DFT results

Crystal & Space group & Case & Functional & Remark & Result \\
\hline
T2-MgAl$_2$C$_2$ & P$\bar{3}$m1 & (0001) surface, terminated by Al over C, from the bulk band edges & DFT-r2SCAN & - & E$_{vac}$ − E$_{CBM}$ 1.71 eV \\
La$_4$Ga$_2$O$_9$ cuspidine & - & (011) surface, terminated by O over O and 2 Ga, from the bulk band edges & DFT-HSE06 & - & ionization potential 6.37 eV \\
MgO & Fm-3m & N on O's site next to Na on Mg's site & DFT-r2SCAN & - & ε(3+/0) − E$_v$ -0.17 eV; ε(0/-) − E$_v$ 0.95 eV; ε(-/2-) − E$_v$ 2.82 eV \\
Cu2CdSnS4 & Pmn21 & Sb on Sn's site & r2SCAN with HSE06 band edges & - & number of unpaired electrons in the +1 charge state 0.00; number of unpaired electrons in the 0 charge state 1; number of unpaired electrons in the -1 charge state 0.00 \\
Sr2Cr0.5Al0.5TaO6 & Fm-3m & random alloy & r2SCAN+U & The cell didn't keep the structure that is given, since the atoms of one kind of site moved 0.14 Å together, so its values are those of a distorted form & E$_{mix}$ 0.8 meV/atom; interaction parameter Ω 0.031 eV per shared site; net spin magnetic moment per atom 0.00 μ_B/atom; D$_{calc}$ 6.78 g/cm3; departure of the cell volume from Vegard's law (positive if larger) -0.1 % \\
β-Si$_3$N$_4$ & P6$_3$/m & Ge-on-Si substitution & DFT-r2SCAN & - & metastable ε(0/-) − E$_v$ 4.94 eV; metastable ε(-/2-) − E$_v$ 3.12 eV \\
zinc blende InP & - & Be-on-In substitution, in the growth that favours it most & r2SCAN+rVV10 with HSE06 band edges & - & ΔH$_f$ (E$_F$ = E$_{VBM}$ + E$_g$/2) 0.58 eV \\
orthorhombic BaIn$_2$Se$_4$ & Fddd & N-on-Se substitution, site 32h at 0.0 0.09 0.25 & r2SCAN+rVV10 with HSE06 band edges & - & full width at half maximum of the emission band at 300 K for electron capture at charge 0 0.46 eV \\
BaSrAg2Se2F2 & P4mm & (100) surface, ending in BaAgSeF over SrAgSeF, from the bulk band edges & DFT-HSE06 & - & E$_{vac}$ − E$_{CBM}$ 2.11 eV \\
anatase TiO$_2$ & - & complex of a Mg-on-Ti substitution and a Nb-on-Ti substitution & DFT-r2SCAN & the host may rearrange around Mg_Ti–Nb_Ti(+1) & ε(+/-) − E$_v$ 0.23 eV \\
monoclinic Ga$_2$O$_3$ & - & complex of a Mg-on-Ga substitution and a Zn-on-Ga substitution & DFT-HSE06 & the host may rearrange around Mg_Ga–Zn_Ga(+1) & ε(+/0) − E$_v$ 0.68 eV; E$_c$ − ε(+/0) 3.50 eV \\
orthorhombic ordered Sn$_{0.5}$Ge$_{0.5}$O$_2$ & Cmmm & Al-on-Ge substitution & r2SCAN with HSE06 band edges & further charges may be stable & number of unpaired electrons in the 0 charge state 1; number of unpaired electrons in the -1 charge state 0.00 \\
orthorhombic Ga$_5$As$_3$Se$_3$ & Pmm2 & N-on-Se substitution, site 2h at 0.5 0.35 0.28 & r2SCAN+rVV10 with HSE06 band edges & further charges may be stable & E$_{ZPL}$ (electron capture, initial charge 0) 0.98 eV; Franck–Condon shift for electron capture at charge 0 0.48 eV; ⟨ħω⟩ (e⁻ capture, initial q = 0) 21 meV; lower bound on the electron–phonon coupling strength (Huang–Rhys S) for electron capture at defect charge 0 22.7; classical CC-diagram barrier to nonradiative electron trapping by a defect of charge 0 0.13 eV; peak photon energy emitted if electron capture by the 0 charge state is radiative 0.50 eV \\
tetragonal ThSiSe & I4/mmm & (101) surface, terminated by half a layer of Si over Se & DFT-r2SCAN & - & workfunction 4.33 eV \\
MgCd7Te8 & F-43m & interstitial H & DD-RSH-CAM & - & ε(+/-) − E$_v$ 1.37 eV; E$_c$ − ε(+/-) 0.82 eV \\
BaCa2Ge3O9 & P-1 & (001) surface, ending in O over 2 O & DFT-r2SCAN & - & direction-averaged surface stress (tensile positive) 0.5 N/m \\
Cu$_{0.375}$Ag$_{0.625}$AlS$_2$ & I$\bar{4}$2d & disordered solid solution & DFT-HSE06 & - & bandgap calculated with spin–orbit coupling (SOC) 2.97 eV; calculated band-gap bowing 0.79 eV \\
chalcopyrite Ga$_{0.5}$Al$_{0.5}$As & - & As-on-Ga antisite & r2SCAN with HSE06 band edges & further charges may be stable & ε(2+/+) − E$_v$ 0.41 eV; E$_c$ − ε(2+/+) 1.67 eV; ε(+/0) − E$_v$ 0.87 eV; E$_c$ − ε(+/0) 1.20 eV \\
4H-SiC & - & complex of a Ge-on-Si substitution and a Si monovacancy & DFT-r2SCAN & Ge_Si–v_Si can rearrange into a lower defect & ε(-/2-) − E$_v$ 2.01 eV; ε(2-/3-) − E$_v$ 2.38 eV \\
monoclinic BaAs$_2$O$_6$ & C2/c & O monovacancy, site 8f at 0.18 0.38 0.04 & DFT-HSE06 & - & ε(2+/0) − E$_v$ 2.34 eV; E$_c$ − ε(2+/0) 2.66 eV \\
Ba2MgB6O12 & R-3 & neutral B vacancy, B-rich & DFT-r2SCAN & - & ΔE$_f$ 9.13 eV \\
orthorhombic Ba$_4$FeTaO$_8$ & Cmmm & (041) surface, terminated by BaO over half a layer of Fe and 2 O, from the bulk band edges & DFT-HSE06 & - & ionization potential 4.00 eV \\
orthorhombic Mn$_5$Ge$_2$ & Ibam & neutral Ge monovacancy, Ge-rich & DFT-r2SCAN & - & ΔE$_f$ without atomic relaxation 2.62 eV; ΔM$_{tot}$ 1 μ_B \\
triclinic C$_{18}$H$_{20}$Cu$_2$I$_2$N$_2$O$_4$S$_2$ & P$\bar{1}$ & (01$\bar{2}$) surface, terminated by H over H, O, C, H, H, HI, CH, H, C$_2$OH and CNS, from the bulk band edges & r2SCAN+rVV10 & - & E$_{vac}$ − E$_{CBM}$ 4.41 eV \\